DFT results

Q: What does r2SCAN+rVV10 give for Ni3P (I-4, tetragonal)?
A: The work of adhesion to sapphire(0001) (r2SCAN+rVV10) is 1.26 J/m2.

Q: What does r2SCAN+rVV10 give for B2 ScAl (Pm-3m, cubic) (partner: sapphire(0001))?
A: The work of adhesion to sapphire(0001) (r2SCAN+rVV10) is 3.24 J/m2 and the r2SCAN+rVV10 ratio of work of adhesion on sapphire(0001) to work of cohesion is 0.88.